Computed values

With r²SCAN+U, we obtain for orthorhombic CoMnCrO<sub>4</sub> (space group No. 74) a conduction-band density-of-states effective mass of 1.1 m₀, an electron effective density of states (Nc) at room temperature of 2.9e+19 per cm³, an energy difference from the first conduction band to the next with the same spin of 0.00 eV, a hole mass of 11 m₀, a m<sub>h</sub>* (DOS) of 14 m₀ and a N<sub>V</sub> (300 K) of 1.3e+21 per cm³. Calculations on Cs2Ba3Cu2Sb2S10 (space group C2/m) with r²SCAN+rVV10 yield a conduction-band density-of-states effective mass of 4.2 m₀, an electron effective density of states (Nc) at room temperature of 2.2e+20 per cm³, an energy separation to the next conduction band of 0.06 eV, a hole mass of 3.5 m₀, a m<sub>h</sub>* (DOS) of 5.5 m₀ and a N<sub>V</sub> (300 K) of 3.3e+20 per cm³. With r²SCAN+rVV10, we obtain for monoclinic C<sub>6</sub>H<sub>16</sub>Br<sub>2</sub>GeP<sub>2</sub> (space group No. 15) a conduction-band density-of-states effective mass of 1.9 m₀, an electron effective density of states (Nc) at room temperature of 6.5e+19 per cm³, an energy separation to the next conduction band of 0.16 eV, a hole mass of 12 m₀, a m<sub>h</sub>* (DOS) of 13 m₀ and a N<sub>V</sub> (300 K) of 1.2e+21 per cm³. With r²SCAN+rVV10, we obtain for monoclinic C<sub>24</sub>H<sub>28</sub>O<sub>11</sub>S<sub>2</sub> (space group No. 5) a conduction-band density-of-states effective mass of 10 m₀, an electron effective density of states (Nc) at room temperature of 8.1e+20 per cm³, an energy separation to the next conduction band of 0.00 eV, a hole mass of 36 m₀, a m<sub>h</sub>* (DOS) of 12 m₀ and a N<sub>V</sub> (300 K) of 1.1e+21 per cm³. Calculations on tetragonal C<sub>20</sub>H<sub>20</sub>S<sub>4</sub>Sn (space group No. 82) with r²SCAN+rVV10 yield a conduction-band density-of-states effective mass of 4.3 m₀, an electron effective density of states (Nc) at room temperature of 2.2e+20 per cm³, an energy separation to the next conduction band of 0.03 eV, a hole mass of 23 m₀, a m<sub>h</sub>* (DOS) of 16 m₀ and a N<sub>V</sub> (300 K) of 1.6e+21 per cm³. With r2SCAN meta-GGA, we obtain for Na3YSc2S6 (space group C2/m) a conduction-band density-of-states effective mass of 1.6 m₀, an electron effective density of states (Nc) at room temperature of 5.1e+19 per cm³, an energy separation to the next conduction band of 0.24 eV, a hole mass of 0.83 m₀, a m<sub>h</sub>* (DOS) of 1.7 m₀ and a N<sub>V</sub> (300 K) of 5.6e+19 per cm³. Calculations on orthorhombic PaBr<sub>2</sub>Cl (space group No. 44) with r²SCAN+rVV10 yield a conduction-band density-of-states effective mass of 6.7 m₀, an electron effective density of states (Nc) at room temperature of 4.3e+20 per cm³, an energy difference from the first conduction band to the next with the same spin of 0.00 eV, a hole mass of 29 m₀, a m<sub>h</sub>* (DOS) of 19 m₀ and a N<sub>V</sub> (300 K) of 2e+21 per cm³. With r2SCAN meta-GGA, we obtain for orthorhombic MgTaNbO<sub>6</sub> (space group No. 18) a conduction-band density-of-states effective mass of 16 m₀, an electron effective density of states (Nc) at room temperature of 1.6e+21 per cm³, an energy separation to the next conduction band of 0.00 eV, a hole mass of 5.1 m₀, a m<sub>h</sub>* (DOS) of 5.7 m₀ and a N<sub>V</sub> (300 K) of 3.4e+20 per cm³.